Computed values

According to PBEsol, Ge$_{2}$Mn$_{3}$ [R$\bar{3}$m, rhombohedral] has a v$_{t}$ (polycrystal) of 3.010 km/s and a Debye temperature from elastic constants of 427.4 K.
At the PBEsol level, CdZn4S3Te2 [Imm2] shows a v$_{t}$ (polycrystal) of 2.204 km/s and a Debye temperature from elastic constants of 256.5 K.
At the PBEsol level, Ca$_{2}$MgS$_{3}$ [Immm, orthorhombic] shows a v$_{t}$ (polycrystal) of 3.998 km/s and a Debye temperature from elastic constants of 479.9 K.
According to PET-MAD-S 1.6 (machine-learned potential), Hg4Zn6SeSTe8 [Cm] has a v$_{t}$ (polycrystal) of 1.698 km/s and a Debye temperature from elastic constants of 182.9 K.
According to MACE-MPA-0 (machine-learned potential), BrCaEuP [P2/m, monoclinic] has a v$_{t}$ (polycrystal) of 2.309 km/s and a Debye temperature from elastic constants of 248.8 K.
According to HSE06, Sc6CuTeSe [P-6] has a v$_{t}$ (polycrystal) of 3.261 km/s and a Debye temperature from elastic constants of 389.9 K.
At the PET-OMat-S (machine-learned potential) level, NbTa$_{2}$Te$_{4}$ [Pm, monoclinic] shows a v$_{t}$ (polycrystal) of 1.928 km/s and a Debye temperature from elastic constants of 214.4 K.
According to PBEsol, K$_{4}$Pd$_{2}$Se$_{3}$Te [Cm, monoclinic] has a v$_{t}$ (polycrystal) of 1.514 km/s and a Debye temperature from elastic constants of 165.5 K.
At the r2SCAN level, Nb4Rh4AsP3 [Pm] shows a v$_{t}$ (polycrystal) of 3.078 km/s and a Debye temperature from elastic constants of 421.9 K.
At the PET-MAD-S 1.6 (machine-learned potential) level, ordered Al$_{0.25}$In$_{0.75}$S [Pm, monoclinic] (remark: doubtful: it relaxed to a cell whose proportions differ from the given one's by over 8%) shows a v$_{t}$ (polycrystal) of 1.928 km/s and a Debye temperature from elastic constants of 219.0 K.
At the SevenNet-0 (machine-learned potential) level, Mg$_{2}$PbPd$_{8}$Sn$_{3}$Y$_{2}$ [Cm, monoclinic] shows a v$_{t}$ (polycrystal) of 1.304 km/s and a Debye temperature from elastic constants of 165.5 K.
According to PET-OMat-S (machine-learned potential), DyGaIn$_{3}$Ti$_{2}$ [Fmm2, orthorhombic] has a v$_{t}$ (polycrystal) of 2.333 km/s and a Debye temperature from elastic constants of 280.5 K.
At the PET-OMAD-S (machine-learned potential) level, C$_{6}$Hf$_{4}$Nb$_{3}$W [P1, triclinic] shows a v$_{t}$ (polycrystal) of 3.613 km/s and a Debye temperature from elastic constants of 506.6 K.
According to PBEsol, YAgS2 [C2] has a v$_{t}$ (polycrystal) of 2.317 km/s and a Debye temperature from elastic constants of 279.6 K.
According to PET-OMat-S (machine-learned potential), Co4AlSi3Ge4 [I-42m] has a v$_{t}$ (polycrystal) of 2.749 km/s and a Debye temperature from elastic constants of 379.1 K.
At the SevenNet-l3i5 (machine-learned potential) level, Co$_{2}$Ni$_{6}$ScTi$_{3}$ [Cm, monoclinic] shows a v$_{t}$ (polycrystal) of 2.908 km/s and a Debye temperature from elastic constants of 417.4 K.